First-principles data

With HSEsol, we obtain for CaYCuSi (F-43m) a calculated energy gap of 0.00 eV.

Calculations on TiV2SiC4 (P3m1, no. 156) (constrained to the TiMo2SiC4 lattice) with hybrid DFT (HSE06) yield a calculated energy gap of 0.00 eV.